With LAK on r2SCAN geometries, we obtain for MgZnO<sub>2</sub>:Mo (Pmc2₁, No. 26) with Mo substituting for 3.12% of the Mg (6.6×10²⁰ cm⁻³) (ordered alloy, periodic array of neutral dopants, at the undoped r2SCAN lattice, site symmetry 1, no spin-orbit coupling) (remark: not checked against measurements; another form is close in energy, and other methods may prefer it) an energy shift on doping of the lowest component of the split valence band maximum in the majority-spin channel of -0.059 eV, a spectral wt. (lowest VB-edge sublevel, maj. spin) of 32 %, a change in energy with doping of the next-to-lowest level split from the top of the valence band, for majority spin of 0.019 eV and a majority-spin spectral weight of the second-lowest VBM sublevel of 55 %.
With DFT-r2SCAN, we obtain for 4H-SiC (space group P6₃mc) with 1.56% of the Si atoms replaced by Zn (7.6×10²⁰ cm⁻³) (periodically repeated neutral dopants, h site coordinated by 4 C, r2SCAN lattice constants of the pristine host, site symmetry 3m, no SOC) (remark: not checked against measurements; another form is close in energy, and other methods may prefer it; the valence band edge is ill-defined) a doping-induced shift of the lowest level of the split valence band edge (minority spin) of -0.112 eV, a minority-spin spectral weight of the lowest level of the split valence band edge of 73 %, a dopant-induced shift ΔE of the second-lowest sublevel of the minority-spin valence-band edge of 0.539 eV and a spectral weight of the second-lowest VBM-derived level (minority spin) of 25 %.
Calculations on wz-CdSe (P6_3mc) with 1.39% In substitution on the Cd sublattice, 2.4×10²⁰ cm⁻³ (without spin-orbit coupling, r2SCAN+rVV10 cell size and shape kept as before doping, periodically spaced neutral dopants) with LAK on r2SCAN geometries (remark: not checked against measurements) yield a valence band edge shift due to doping (lowest split component) of -0.246 eV, a SW of the lowest VBM sublevel of 7 %, an energy shift upon doping of the second-lowest component of the split valence band maximum of -0.003 eV and a spectral weight in the next-to-lowest level arising from valence band edge splitting of 92 %.
With HSE06 on r2SCAN geometries, we obtain for BAs (F-43m) with 6.25% of the B atoms replaced by Cd (2.3×10²¹ cm⁻³) (periodically doped with neutral impurities, r2SCAN cell parameters from before doping, excluding SOC) (remark: not checked against measurements; its carriers are neither clearly free nor bound; the valence band edge is ill-defined) a valence band edge shift due to doping (lowest split component) of -1.157 eV, a SW of the lowest VBM sublevel of 26 %, an energy shift upon doping of the second-lowest component of the split valence band maximum of 0.645 eV and a spectral weight in the next-to-lowest level arising from valence band edge splitting of 67 %.
Calculations on SnO2 (P42/mnm) with Se on 3.12% of the O sites (1.7×10²¹ cm⁻³) (periodic array of neutral dopants, at the undoped r2SCAN lattice, site symmetry m, no spin-orbit coupling) with DFT-r2SCAN (remark: not checked against measurements; another form is close in energy, and other methods may prefer it) yield a valence band edge shift due to doping (lowest split component) of -0.146 eV, a SW of the lowest VBM sublevel of 78 %, an energy shift upon doping of the second-lowest component of the split valence band maximum of 0.606 eV and a spectral weight in the next-to-lowest level arising from valence band edge splitting of 8 %.
With LAK on r2SCAN geometries, we obtain for Si<sub>3</sub>Ge (space group P-4m2) in which Tl replaces 3.12% of the Ge atoms (3.8×10²⁰ cm⁻³) (neutral dopants arranged periodically in an ordered alloy, fixed undoped r2SCAN cell, without spin-orbit interaction) (remark: not checked against measurements) a valence band edge shift due to doping (lowest split component) of -0.330 eV, a SW of the lowest VBM sublevel of 26 %, an energy shift upon doping of the second-lowest component of the split valence band maximum of 0.186 eV and a spectral weight in the next-to-lowest level arising from valence band edge splitting of 73 %.
With r2SCAN on r2SCAN+rVV10 geometries, we obtain for HfS<sub>2</sub>, P-3m1 phase, with 2.08% of S replaced by As (6.2 × 10^20 cm^-3) (bulk layered host at its undoped r2SCAN+rVV10 lattice constants, regularly spaced neutral dopants, without spin-orbit effects) (remark: not checked against measurements; the valence band edge is ill-defined) a doping-induced shift of the lowest level of the split valence band edge (minority spin) of -0.153 eV, a minority-spin spectral weight of the lowest level of the split valence band edge of 45 %, a dopant-induced shift ΔE of the second-lowest sublevel of the minority-spin valence-band edge of 0.045 eV, a spectral weight of the second-lowest VBM-derived level (minority spin) of 22 %, a minority-spin shift upon doping of the 3rd-lowest valence-band-edge sublevel of 0.680 eV and a spectral weight of the third-lowest split valence-band-edge level in the minority-spin channel of 25 %.
Calculations on Zn2SnO4 (P4122) with Ce on 6.25% of the Zn sites (1.5×10²¹ cm⁻³) (periodic array of neutral dopants, site beside 4 O, at the undoped r2SCAN lattice, site symmetry 2, no spin-orbit coupling) with DFT-r2SCAN (remark: not checked against measurements) yield a doping-induced shift of the lowest level of the split valence band edge (minority spin) of -0.135 eV, a minority-spin spectral weight of the lowest level of the split valence band edge of 36 %, a dopant-induced shift ΔE of the second-lowest sublevel of the minority-spin valence-band edge of -0.008 eV and a spectral weight of the second-lowest VBM-derived level (minority spin) of 54 %.
With HSE06 on r2SCAN geometries, we obtain for Zn<sub>2</sub>SnO<sub>4</sub> (P<sub>4122</sub>) with 6.25% W substitution for Zn (1.5×10²¹ cm⁻³) (periodic supercell, dopant charge state q = 0, site next to 6 O, undoped r2SCAN cell parameters, site point group 2, SOC not included) (remark: not checked against measurements) an energy shift on doping of the lowest component of the split valence band maximum in the majority-spin channel of -0.459 eV, a spectral wt. (lowest VB-edge sublevel, maj. spin) of 10 %, a change in energy with doping of the next-to-lowest level split from the top of the valence band, for majority spin of -0.090 eV, a majority-spin spectral weight of the second-lowest VBM sublevel of 45 %, a change in energy on doping of the third-lowest level split from the valence band edge, majority spin of 0.008 eV and a spectral weight of the third-lowest level into which the valence band edge splits, majority spin of 26 %.
With TASK on r2SCAN geometries, we obtain for bulk BP (F-43m) in which 1.56% of the boron sites are occupied by magnesium (impurity density 6.7×10²⁰ cm⁻³) (periodically doped with neutral impurities, r2SCAN cell parameters from before doping, excluding SOC) (remark: not checked against measurements; its carriers are neither clearly free nor bound; the valence band edge is ill-defined) a valence band edge shift due to doping (lowest split component) of -0.515 eV, a SW of the lowest VBM sublevel of 27 %, an energy shift upon doping of the second-lowest component of the split valence band maximum of 0.249 eV and a spectral weight in the next-to-lowest level arising from valence band edge splitting of 70 %.
Calculations on bulk InP (F-43m) in which 1.56% of the phosphorus sites are occupied by tin (impurity density 3.1×10²⁰ cm⁻³) (without spin-orbit coupling, r2SCAN+rVV10 cell size and shape kept as before doping, periodically spaced neutral dopants) with TASK on r2SCAN geometries (remark: not checked against measurements; its carriers are neither clearly free nor bound; the valence band edge is ill-defined) yield an energy shift on doping of the lowest component of the split valence band maximum in the majority-spin channel of -0.186 eV, a spectral wt. (lowest VB-edge sublevel, maj. spin) of 45 %, a change in energy with doping of the next-to-lowest level split from the top of the valence band, for majority spin of 0.234 eV and a majority-spin spectral weight of the second-lowest VBM sublevel of 54 %.
With TASK on r2SCAN geometries, we obtain for rhenium-doped In<sub>2</sub>O<sub>3</sub> (Ia-3) containing 9.5×10²⁰ cm⁻³ of substitutional Re_In (3.12% of that sublattice) (periodic supercell, dopant charge state q = 0, site next to 6 O, undoped r2SCAN cell parameters, site point group -3, SOC not included) (remark: not checked against measurements) an energy shift on doping of the lowest component of the split valence band maximum in the majority-spin channel of -0.355 eV, a spectral wt. (lowest VB-edge sublevel, maj. spin) of 7 %, a change in energy with doping of the next-to-lowest level split from the top of the valence band, for majority spin of -0.041 eV and a majority-spin spectral weight of the second-lowest VBM sublevel of 81 %.
Calculations on cubic SrTiO<sub>3</sub> (Pm-3m) with Cl at 1.23% of the O positions and a dopant density of 6.2 × 10²⁰ /cm³ (periodically doped with neutral impurities, r2SCAN cell parameters from before doping, excluding SOC) with TASK on r2SCAN geometries (remark: not checked against measurements; forms that distort the whole host were lower) yield a valence band edge shift due to doping (lowest split component) of -0.052 eV, a SW of the lowest VBM sublevel of 64 %, an energy shift upon doping of the second-lowest component of the split valence band maximum of 0.001 eV and a spectral weight in the next-to-lowest level arising from valence band edge splitting of 33 %.
With TASK on r2SCAN geometries, we obtain for GaN (P63mc) with In on 6.25% of the Ga sites (2.7×10²¹ cm⁻³) (periodic array of neutral dopants, at the undoped r2SCAN lattice, no spin-orbit coupling) (remark: not checked against measurements) a valence band edge shift due to doping (lowest split component) of -0.428 eV, a SW of the lowest VBM sublevel of 7 %, an energy shift upon doping of the second-lowest component of the split valence band maximum of 0.072 eV and a spectral weight in the next-to-lowest level arising from valence band edge splitting of 90 %.
Calculations on Ge (Fd-3m) with Mg on 3.12% of the Ge sites (1.4×10²¹ cm⁻³) (periodic array of neutral dopants, at the undoped r2SCAN lattice, no spin-orbit coupling, conduction band edge taken at L) with LAK on r2SCAN geometries (remark: not checked against measurements) yield a valence band edge shift due to doping (lowest split component) of -0.828 eV, a SW of the lowest VBM sublevel of 15 %, an energy shift upon doping of the second-lowest component of the split valence band maximum of 0.351 eV and a spectral weight in the next-to-lowest level arising from valence band edge splitting of 82 %.
Calculations on Zn<sub>2</sub>SnO<sub>4</sub> (P<sub>4122</sub>) with 12.5% Ti substitution for Zn (3.1×10²¹ cm⁻³) (dopants: neutral and periodic, site neighbors: 6 O, lattice: undoped r2SCAN, SOC: off) with DFT-r2SCAN (remark: not checked against measurements; the valence band edge is ill-defined) yield a doping-induced shift of the lowest level of the split valence band edge (minority spin) of -0.142 eV, a minority-spin spectral weight of the lowest level of the split valence band edge of 47 %, a dopant-induced shift ΔE of the second-lowest sublevel of the minority-spin valence-band edge of 0.047 eV and a spectral weight of the second-lowest VBM-derived level (minority spin) of 26 %.
With DFT-r2SCAN, we obtain for monoclinic β-Ga<sub>2</sub>O<sub>3</sub> (C2/m) with 1.67% of the Ga atoms replaced by As (6.3×10²⁰ cm⁻³) (periodic supercell, dopant charge state q = 0, site next to 6 O, undoped r2SCAN cell parameters, site point group m, SOC not included) (remark: not checked against measurements; another form is close in energy, and other methods may prefer it) a valence band edge shift due to doping (lowest split component) of -0.120 eV, a SW of the lowest VBM sublevel of 9 %, an energy shift upon doping of the second-lowest component of the split valence band maximum of -0.005 eV and a spectral weight in the next-to-lowest level arising from valence band edge splitting of 88 %.
With DFT-r2SCAN, we obtain for MgZnO<sub>2</sub>:Hf (Pmc2₁, No. 26) with Hf substituting for 3.12% of the Mg (6.6×10²⁰ cm⁻³) (neutral dopants arranged periodically in an ordered alloy, fixed undoped r2SCAN cell, without spin-orbit interaction) (remark: not checked against measurements) a valence band edge shift due to doping (lowest split component) of -0.055 eV, a SW of the lowest VBM sublevel of 27 %, an energy shift upon doping of the second-lowest component of the split valence band maximum of 0.030 eV and a spectral weight in the next-to-lowest level arising from valence band edge splitting of 57 %.
With DFT-r2SCAN, we obtain for Ge:O (Fd-3m, [O] = 3.4×10²⁰ cm⁻³, 0.781% of Ge sites) (periodic array of neutral dopants, at the undoped r2SCAN lattice, site symmetry mm2, no spin-orbit coupling, conduction band edge taken at L) (remark: not checked against measurements; another form is close in energy, and other methods may prefer it; its carriers are neither clearly free nor bound; the valence band edge is ill-defined) a valence band edge shift due to doping (lowest split component) of -0.166 eV, a SW of the lowest VBM sublevel of 18 %, an energy shift upon doping of the second-lowest component of the split valence band maximum of -0.073 eV, a spectral weight in the next-to-lowest level arising from valence band edge splitting of 31 %, a ΔE on doping of the third-lowest level into which the VB edge splits of -0.023 eV and a spectral weight of level 3 (third-lowest in energy) of the split valence band edge of 29 %.
Calculations on heavily Ti-doped 4H-SiC (P6_3mc) with 6.25% substitution on the C sublattice (3.0×10²¹ cm⁻³) (ordered array of neutral impurities on quasi-cubic (k) sites, 4 nearest-neighbor Si, pure host's r2SCAN lattice, local symmetry C<sub>1h</sub>, spin-orbit coupling neglected) with HSE06 on r2SCAN geometries (remark: not checked against measurements; the structure may be peculiar to so small a cell) yield a valence band edge shift due to doping (lowest split component) of -0.277 eV, a SW of the lowest VBM sublevel of 37 %, an energy shift upon doping of the second-lowest component of the split valence band maximum of -0.235 eV and a spectral weight in the next-to-lowest level arising from valence band edge splitting of 32 %.
Calculations on GaN (space group P6_3mc) doped with 6.1×10²⁰ cm⁻³ of Cl replacing 1.39% of the N atoms (periodically doped with neutral impurities, r2SCAN cell parameters from before doping, excluding SOC) with LAK on r2SCAN geometries (remark: not checked against measurements) yield a valence band edge shift due to doping (lowest split component) of -0.385 eV, a SW of the lowest VBM sublevel of 11 %, an energy shift upon doping of the second-lowest component of the split valence band maximum of -0.002 eV and a spectral weight in the next-to-lowest level arising from valence band edge splitting of 86 %.
With LAK on r2SCAN geometries, we obtain for Ge:Cd (Fd-3m, [Cd] = 6.8×10²⁰ cm⁻³, 1.56% of Ge sites) (periodic neutral impurities, r2SCAN lattice of the undoped host, spin-orbit coupling neglected, conduction band minimum taken at the L point) (remark: not checked against measurements) a valence band edge shift due to doping (lowest split component) of -0.612 eV, a SW of the lowest VBM sublevel of 21 %, an energy shift upon doping of the second-lowest component of the split valence band maximum of 0.308 eV and a spectral weight in the next-to-lowest level arising from valence band edge splitting of 77 %.
With TASK on r2SCAN geometries, we obtain for heavily S-doped 4H-SiC (P6_3mc) with 6.25% substitution on the Si sublattice (3.0×10²¹ cm⁻³) (ordered array of neutral impurities on quasi-cubic (k) sites, 4 nearest-neighbor C, pure host's r2SCAN lattice, local symmetry C<sub>1h</sub>, spin-orbit coupling neglected) (remark: not checked against measurements) a valence band edge shift due to doping (lowest split component) of -0.067 eV, a SW of the lowest VBM sublevel of 44 %, an energy shift upon doping of the second-lowest component of the split valence band maximum of 0.183 eV and a spectral weight in the next-to-lowest level arising from valence band edge splitting of 33 %.